Calculated properties

- ErMn2O5 in Pbam: r2SCAN+U incompressibility 181 GPa